otherwise H-passivated Si(001)-(2×1) surface, band of the Si-Cl stretch of Cl bonded to Si (the lower in wavenumber of 2 such; 2 modes per cell) at the reacting site after the step SiH2Cl2(g) → SiH2Cl* + Cl* (at the two atoms of one dimer (bare Si and bare C)), A_cell = 2.4 nm²
functional: DFT-PBEsol
remark: not checked against measurements; the product may have lower forms; less sure, as it couples to atoms that were held; rough, from few k-points
infrared intensity (per cell, summed over both in-plane directions): 25 km/mol

hydroxylated α-cristobalite SiO2(101) (single silanols, 4.9 OH/nm²), band of the bend of OH bonded to two Hf (mixed with the Hf-O stretch of OH bonded to two Hf; the lower in wavenumber of 2 such; one mode per cell) at the reacting site after the step Hf-O-H* + HfCl4 → Hf-O-HfCl3* + HCl (earlier: HfCl4 binds at O-H and loses Cl as HCl, then H2O replaces the grafted group's Cl with OH, releasing HCl (three times)), A_cell = 1.6 nm²
functional: rev-vdW-DF2
remark: not checked against measurements; the product may have lower forms
infrared intensity (per cell, field normal to the surface): 84 km/mol